{"formula": "amorphous HfO2 with 6.7 OH per nm²", "case": "N atom (bonded to H, and to O and 2 Hf of the surface) of intact adsorbed NH, coverage 0.84 per nm²", "xc": "r2SCAN on r2SCAN+rVV10 geometries", "remark": "one small patch, and a learned potential made the glass; a bond of the surface opens", "Bader charge of N (ground state) [e]": -0.83, "Bader charge of N (with the core hole, counting its charge) [e]": -0.81, "adsorbate's gain of Bader electrons with the core hole (which overstates the charge transfer)": 0.71}
{"formula": "hydrolysis of the Hf–O bond in the HfO₂ cluster model Hf(OH)₃-OHf(OH)₃ by H2O in aqueous solution", "case": "1 further explicit water, in pure water, hydrolysis", "xc": "ωB97M-V/SMD//B3LYP-D4", "remark": "this method missed its lab check; includes the metal's uptake of water; the metal may hold too few waters; forms with a further bridge, which can be much lower, were left out", "Gibbs energy of the reactant complex relative to the separated reactants (25 °C) [kJ/mol]": -36.9, "Gibbs energy of the transition state relative to the separated reactants (Hf-O breaks, 25 °C) [kJ/mol]": 9.2, "Gibbs energy of the product complex relative to the separated reactants (25 °C) [kJ/mol]": 8.0}
{"formula": "perovskite CaTiO₃ with 1 Ca replaced by Na and 1 Ti by Ta in a supercell of 8 formula units", "case": "one quasi-random cell, stress-free, space group P1, pseudocubic axes a ≤ b ≤ c", "xc": "r2SCAN+rVV10", "remark": "not checked against measurements", "lattice constant a [Å]": 3.814, "lattice constant b [Å]": 3.818, "lattice constant c [Å]": 3.829, "volume per formula unit [Å³]": 55.75}
{"formula": "the reaction C2H4* → 2 CH2* on Al-terminated Ni2Al3(10-11)", "xc": "r2SCAN+rVV10//rev-vdW-DF2", "remark": "the same calculation in rev-vdW-DF2 missed its lab check", "activation barrier from the adsorbed reactant [eV]": 1.78, "energy of the transition state relative to the gas-phase reactant [eV]": 0.01}
{"formula": "the gas-phase abstraction Rh(EtCp)(chd) + Br → Rh(cyclo[C(CH2CH2)CHCHCHCH])(chd) + HBr", "case": "chd: 1,3-cyclohexadiene", "xc": "collision-limit rate theory on ωB97M-V//ωB97X-D3(BJ)", "remark": "not checked against measurements; no saddle was found, and the real rate may be far lower", "log10 of an upper bound on the rate constant in cm³ molecule⁻¹ s⁻¹ (100 °C, high-pressure limit)": -16.8, "log10 of an upper bound on the rate constant in cm³ molecule⁻¹ s⁻¹ (200 °C, high-pressure limit)": -14.8, "log10 of an upper bound on the rate constant in cm³ molecule⁻¹ s⁻¹ (300 °C, high-pressure limit)": -13.5, "log10 of an upper bound on the rate constant in cm³ molecule⁻¹ s⁻¹ (400 °C, high-pressure limit)": -12.6}
{"formula": "O vacancy with added H and NH2 near the interface of SiO2 on Si(001) (model 2)", "case": "0.8 Å into the Si from interface 1", "xc": "TASK", "remark": "one site in one model; a metastable level in HSE06; a lower structure may be missing; the same calculation in HSE06 missed its lab check", "transition level above valence band of Si (+2/+1) [eV]": 0.13}
{"formula": "clean Cu(111)", "case": "surface Cu atom (bonded to 9 Cu, and to La of the adsorbate; level with the adsorbate-free surface's top heavy atom) beside intact adsorbed LaCp3, coverage 1.14 per nm²", "xc": "PBEsol ΔSCF on r2SCAN+rVV10 geometries", "remark": "its lab check passed, but had no case like this; at best metastable, as a reacted form is lower", "core-level Cu 2p3/2 binding energy (from the Fermi level, calibrated to one measured line) [eV]": 932.70, "core-level Cu 2p3/2 binding-energy shift (relative to the substrate's own line) [eV]": -0.11}
{"formula": "non-crystalline GeSe₂", "case": "reaction Se-Se + HCl → Se-Cl + H-Se of one molecule with one Se-Se bond, at one 2.34 Å bond picked for a low transition state and for a low product, with the attacked Se bonded to 1 Se and 1 Ge, and the leaving Se to 1 Se and 1 Ge at an angle of 101° to the bond", "xc": "rev-vdW-DF2 on r2SCAN+rVV10 geometries", "remark": "barely checked against measurements; a learned potential made the glass; other bonds change too; probably about 0.2 eV too low, to judge by coupled cluster on molecules; the highest of 2 saddles; the attacked bond doesn't fully break; counted from a lower form of the glass", "transition-state energy (relative to the free gas and the empty glass) [eV]": 0.85}
{"formula": "single Si adatom on α-quartz SiO2(0001) with 9.7 geminal silanols per nm²", "xc": "PBEsol", "remark": "the same calculation in r2SCAN+rVV10 missed its lab check on barriers; the adatom is only metastable, as it can react with the surface", "hopping diffusion barrier in the easiest direction [eV]": 0.768}
{"formula": "CuAl2", "sg": "I4/mcm", "case": "C-F pair (interstitial C and interstitial F), θ phase structure, 96-site supercell, 3.10 Å apart, sharing no host neighbours, C beside 4 Al, F beside 2 Al", "xc": "RPBE on rescaled r2SCAN geometries", "remark": "not checked against measurements; the interaction reaches far, so further shells and periodic images may matter", "binding energy (positive if they attract) [eV]": 0.210}
{"formula": "magnesium oxide (MgO)", "case": "point defect Ag_Mg, charge 0, spin 1/2, about D4h symmetry, nucleus: O with 5 Mg at 2.09 to 2.13 Å and 1 Ag at 2.14 Å, 2.14 Å from the atom with the most spin, mean of 2 alike", "xc": "r2SCAN on HSE06 geometries", "remark": "in a test radical the isotropic part was over 25% off the all-electron value", "isotropic ¹⁷O hyperfine coupling a [MHz]": -62.0, "axial ¹⁷O hyperfine coupling b (A∥ = a + 2b) [MHz]": -26.8}
{"formula": "thermal ALD of TiSi2 on Si-terminated C49-TiSi2(021) (axes a < c < b) from TiI4, then SiH3N(CH3)2", "case": "doses: 10 Pa for 2 s then 100 Pa for 10 s, with 5 s purges", "xc": "a mean-field microkinetic model on RPBE//rev-vdW-DF2 (worse than guessing on published processes)", "remark": "this model missed its lab check; some by-products' volatility is assumed; saturation is unsure, as dense layers rebuild the surface; no growth of TiSi2; that may be false, as this functional puts deposition too far uphill", "net Si growth per cycle (400 °C) [atoms/nm²]": -0.30, "net Ti growth per cycle (400 °C) [atoms/nm²]": -0.15}
{"formula": "gaseous Pt(vtms)(CO)2", "case": "name: dicarbonyl(vinyltrimethylsilane)platinum", "xc": "binary-encounter-Bethe (BEB) theory on G0W0 levels//ωB97X-D3(BJ)", "remark": "not checked against measurements", "total electron-impact ionization cross section at 70 eV [Å²]": 31.5, "total electron-impact ionization cross section at 100 eV [Å²]": 30.7, "total electron-impact ionization cross section at 200 eV [Å²]": 24.5, "total electron-impact ionization cross section at 500 eV [Å²]": 14.5, "total electron-impact ionization cross section at 1000 eV [Å²]": 8.80}
{"formula": "bare TiN(100)", "case": "ordered monolayer of the sulfonic acid C8H18O3S (R-SO3H → RSO3* + ½ H2, R = octyl), 4.48 molecules per nm², 2 per cell", "xc": "rev-vdW-DF2", "remark": "this kind of calculation missed its lab check; such tilts were far too large", "mean tilt of the tails from the surface normal [degrees]": 39}
{"formula": "free-standing (011) slab of polar orthorhombic (Pca21) Hf₀.₅Zr₀.₅O₂ with 8 cation layers", "case": "polar axis c, Hf and Zr in alternate planes, at +1.5% biaxial strain, bare", "xc": "HSE06 on r2SCAN+rVV10 geometries", "remark": "this method missed its lab check; it may have no barrier to the lower form; only metastable; the k-mesh can miss a band edge", "ionisation energy (from the bulk band edge, polarization's positive face) [eV]": 6.25, "ionisation energy (from the bulk band edge, polarization's negative face) [eV]": 8.04}
{"formula": "clean Al(111)", "case": "reaction MoOCl4 → MoOCl3* + Cl* (dissociative adsorption), 1.10 nm² cell", "xc": "r2SCAN+rVV10", "remark": "this method missed its lab check on barriers; a lower path may exist; a structure isn't fully relaxed; the saddle may be that of another motion", "activation barrier (from the adsorbed state) [eV]": 0.04, "transition-state energy (relative to the separated reactants) [eV]": -3.30, "reverse barrier [eV]": 0.22}
{"formula": "gas-phase dissociative ionization e⁻ + Te(NH2)(NHtBu) → Te(NHtBu) + NH2⁺ + 2 e⁻", "xc": "ωB97M-V//ωB97X-D3(BJ)", "remark": "not checked against measurements", "thermochemical threshold energy at 0 K [eV]": 13.35}
{"formula": "MoBr₄/SiH₄/H₂ thermal ALD of Mo₅Si₃ (dosed in that order) on Si-terminated Mo₅Si₃(110)", "case": "doses: 10 Pa for 2 s then 100 Pa for 10 s then 100 Pa for 10 s, with 5 s purges", "xc": "a mean-field microkinetic model on optB88-vdW//rev-vdW-DF2 (worse than guessing on published processes)", "remark": "this model missed its lab check; growth from the precursor alone may be false; some by-products' volatility is assumed; no growth of Mo5Si3; that may be false, as this functional puts deposition too far uphill", "net Mo growth per cycle (100 °C) [atoms/nm²]": 0.00, "net Si growth per cycle (100 °C) [atoms/nm²]": 0.00, "net Mo growth per cycle (200 °C) [atoms/nm²]": 0.00, "net Si growth per cycle (200 °C) [atoms/nm²]": 0.00, "net Mo growth per cycle (300 °C) [atoms/nm²]": 0.00, "net Si growth per cycle (300 °C) [atoms/nm²]": 0.00}
{"formula": "Cl-covered In₀.₅Ga₀.₅As(110) at a coverage of 16.5 Cl atoms/nm², starting from the clean surface", "case": "1.46 nm² cell", "xc": "r2SCAN+rVV10", "remark": "a rebuilt layer, which a real surface needn't reach; the alloy is an ordered stand-in", "mean Bader charge before the modification (surface In bonded to 2 Cl of the added atoms) [e]": 0.76, "mean Bader charge after the modification (surface In bonded to 2 Cl of the added atoms) [e]": 1.18, "mean length of the intact back bonds to As before the modification (surface In bonded to 2 Cl of the added atoms) [Å]": 2.616, "mean length of the intact back bonds to As after the modification (surface In bonded to 2 Cl of the added atoms) [Å]": 2.666}
{"formula": "amorphous oxide with a metal composition of In:Ga:Zn = 2:1:2", "case": "O atom (bonded to 2 In and 1 Ga; 3.76 Å from the defect) at an O vacancy (charge 0; the missing O was bonded to 1 In, 1 Ga and 1 Zn; nearest metals Ga at 1.6 Å, In at 1.6 Å, Zn at 2.0 Å, In at 3.3 Å and Zn at 3.4 Å)", "xc": "LAK on r2SCAN geometries", "remark": "such values missed their lab check; a learned potential made the glass", "quadrupole coupling C_Q of ¹⁷O [MHz]": 3.67}
{"formula": "W diffusion along the (10-12)[1-210] symmetric tilt grain boundary in hcp Ru", "xc": "RPBE", "remark": "the same calculation in r2SCAN missed its lab check", "segregation energy from its most stable site in bulk Ru (negative if bound) [eV]": -0.17}
{"formula": "step in which adsorbed NiCl₂ and adsorbed B react to give adsorbed NiCl and adsorbed BCl on Ni(111)", "xc": "harmonic transition-state theory on RPBE//rev-vdW-DF2", "remark": "the saddle is only one stage's, and another may be higher; a lower path, on which other bonds change too, may exist; DFT didn't follow the whole path", "log10 of the forward rate constant in s⁻¹ (200 °C, per site at unit coverages)": 8.1, "log10 of the forward rate constant in s⁻¹ (300 °C, per site at unit coverages)": 8.9, "log10 of the forward rate constant in s⁻¹ (400 °C, per site at unit coverages)": 9.4, "log10 of the backward rate constant in s⁻¹ (300 °C, per site at unit coverages)": 2.3}
{"formula": "missing O atom near the interface of a HfO₂ film on GaN(0001)", "case": "1.5 Å into the amorphous HfO2 from interface 2, the N face, (000-1), of GaN against HfO2, at a site bonded to 3 Hf", "xc": "HISS", "remark": "one site in one model; a nearby site is lower; a lower state of another sort isn't counted; the defect moves or rebonds away from this site; a lower structure may be missing; the same calculation in HSE06 missed its lab check", "transition level above valence band of GaN (+2/+1) [eV]": 0.58}
{"formula": "4-atom Mg cluster on the clean buckled-dimer Ge(100)-p(2×2) surface", "case": "unreacted with the surface", "xc": "HSE06+D3(BJ)//r2SCAN+rVV10", "remark": "the same calculation in r2SCAN+rVV10 missed its lab check; an atom lies within the surface; may include a change of the surface itself; the flat form isn't level", "energy of the heaped or upright form less the flat-lying form [eV]": 0.82}
{"formula": "SrO-terminated, hydroxylated and reconstructed tetragonal SrTiO₃(001) surface with two-Sr-bridging OH and lattice OH, after uptake of 5.0 HCl per nm²", "case": "removal of one surface atom as SrCl2(g), 1.21 nm² cell", "xc": "HSE06//r2SCAN+rVV10", "remark": "not checked against measurements; a rebuilt layer, which a real surface needn't reach; an upper bound", "removal energy (at the easiest site found, with any ligands taken from the surface) [eV]": 3.35}
{"formula": "NbP", "sg": "I41md", "case": "free-standing 1.09 nm thick (112) film, 10 atomic layers, unlike faces with the top one Nb-terminated, with 3.4 O atoms/nm² adsorbed in an ordered layer on the top face, 300 K, current along [11-1]", "xc": "r2SCAN", "remark": "not checked against measurements", "ballistic conductance per width (Fermi level shifted by -0.2 eV) [G₀/nm]": 1.97, "ballistic conductance per width (Fermi level shifted by -0.1 eV) [G₀/nm]": 2.20, "ballistic conductance per width (Fermi level shifted by +0.1 eV) [G₀/nm]": 1.94, "ballistic conductance per width (Fermi level shifted by +0.2 eV) [G₀/nm]": 2.63}
{"formula": "aqueous species Co(C₁₀H₁₃N₂O₈)(H₂O)⁻", "case": "distorted octahedral, quartet, ligand bound by 2 amine N and 3 carboxyl O, protonated at carboxyl O; ligand, in any protonation state: ethylenediaminetetraacetate", "xc": "B3LYP-D4/C-PCM with no outer waters", "O-H bond length of the most positive H [Å]": 0.977, "zero-point energy [kJ/mol]": 721.5, "coordination number of Co": 6}
{"formula": "a-In-Zn-O (cation ratio In:Zn = 1:3)", "case": "H atom (of a hydroxyl; nearest O at 1.019 and 1.56 Å; its O has Zn at 2.06 Å (which has 4 O), In at 2.16 Å (5 O), In at 2.30 Å (6 O)) at interstitial H (charge +1; as a hydroxyl; nearest metals Zn at 2.3 Å, Zn at 2.4 Å, In at 2.6 Å, In at 2.8 Å and In at 2.9 Å)", "xc": "LAK on r2SCAN geometries", "remark": "such values missed their lab check, which had only other elements; a learned potential made the glass", "quadrupole coupling C_Q of ²H [MHz]": 0.147, "field-gradient asymmetry η": 0.09}
{"formula": "Mg on Ga's site with added H near the interface of Al2O3 on GaN(0001)", "case": "0.6 Å into the GaN from interface 1, the Ga face, (0001), of GaN against Al2O3", "xc": "HSE06", "remark": "one site in one model; shallow levels aren't counted", "stable charge across the gap of GaN [e]": 0.00}
{"formula": "4H-SiC(000-1) with single-bilayer steps and hydrogen passivation everywhere but the reaction site", "case": "reaction SiF4(g) → SiF3* + F* (dissociative adsorption; SiF3 goes to the Si atom and F to the C atom) at an atom of a step's edge and the lower terrace's nearest (bare Si and bare C), 2.62 nm² cell", "xc": "transition-state theory on HSE06-D3(BJ)//r2SCAN+rVV10", "remark": "r2SCAN+rVV10 missed its lab check on barriers; a barrierless path may exist; a lower path may exist", "log10 of the rate of crossing the barrier in s⁻¹ (from the gas at 1 Torr, per free site, 1100 °C)": 0.0, "log10 of the rate of crossing the barrier in s⁻¹ (from the gas at 1 Torr, per free site, 1350 °C)": 0.5, "log10 of the rate of crossing the barrier in s⁻¹ (from the gas at 1 Torr, per free site, 1600 °C)": 0.9, "log10 of the rate constant of crossing the barrier in s⁻¹ (from the adsorbed state, 1100 °C)": 8.0}
{"formula": "polar Pca2₁ phase of ZrO₂ with 6.25 cat.% Sc and Cl on 3.12% of anion sites", "case": "stress-free, one quasi-random Zr30Sc2O62Cl2 cell", "xc": "LDA", "remark": "not checked against measurements", "Hill bulk modulus [GPa]": 209, "Hill shear modulus [GPa]": 103}
{"formula": "amorphous Ga₂O₃ (a-Ga₂O₃)", "case": "Ga atom (bonded to 5 O; 3.67 Å from the defect) at an O vacancy holding two H (charge +2; as one H on metal and a hydroxyl; the missing O was bonded to 3 Ga; nearest metals Ga at 1.9 Å, Ga at 2.3 Å, Ga at 2.5 Å, Ga at 2.7 Å and Ga at 2.9 Å)", "xc": "r2SCAN", "remark": "not checked against measurements; a learned potential made the glass; without the cell's charged background, about 0.2 eV higher per unit of positive charge; with the core hole its sign may differ", "initial-state Ga 1s binding-energy shift (relative to its element's mean in the defect-free film) [eV]": -0.07, "initial-state Ga 1s binding-energy shift (relative to the same atom without the defect) [eV]": -0.11}